Calculated properties

binary-encounter-Bethe (BEB) theory on Hartree-Fock orbitals with an ωB97M-V threshold run on gaseous GaH2(PH3), name: dihydrido(phosphine)gallium (remark: this method missed its lab check) finished: maximum total electron-impact ionization cross section = 9.03 Å²
binary-encounter-Bethe (BEB) theory on G0W0 levels//ωB97X-D3(BJ) run on gaseous GaH3(SMe2), name: (dimethyl sulfide)trihydridogallium (remark: this method missed its lab check) finished: maximum total electron-impact ionization cross section = 14.5 Å²
binary-encounter-Bethe (BEB) theory on Hartree-Fock orbitals with an ωB97M-V threshold run on gaseous SiCl4(NHMe2), name: tetrachloro(dimethylamine)silicon (remark: this method missed its lab check) finished: maximum total electron-impact ionization cross section = 22.5 Å²
binary-encounter-Bethe (BEB) theory on G0W0 levels//ωB97X-D3(BJ) run on gaseous Ru(dmbd)(CO), name: carbonyl(2,3-dimethylbutadiene)ruthenium (remark: not checked against measurements) finished: maximum total electron-impact ionization cross section = 27.3 Å², electron energy at the ionization cross section maximum = 73 eV
binary-encounter-Bethe (BEB) theory on G0W0 levels//ωB97X-D3(BJ) run on gaseous Pt(C2H4)(CO)3, name: tricarbonyl(ethylene)platinum (remark: not checked against measurements) finished: maximum total electron-impact ionization cross section = 21.5 Å², electron energy at the ionization cross section maximum = 82 eV
binary-encounter-Bethe (BEB) theory on Hartree-Fock orbitals with an ωB97M-V threshold run on gaseous SnI3, name: tin triiodide (remark: this method missed its lab check) finished: maximum total electron-impact ionization cross section = 19.3 Å²
binary-encounter-Bethe (BEB) theory on G0W0 levels//ωB97X-D3(BJ) run on gaseous WCp2H, name: bis(cyclopentadienyl)hydridotungsten (remark: not checked against measurements) finished: maximum total electron-impact ionization cross section = 32.8 Å², electron energy at the ionization cross section maximum = 66 eV
binary-encounter-Bethe (BEB) theory on G0W0 levels//ωB97X-D3(BJ) run on gaseous Ge(SiH3)3, name: tris(silyl)germanium (remark: this method missed its lab check) finished: maximum total electron-impact ionization cross section = 18.7 Å²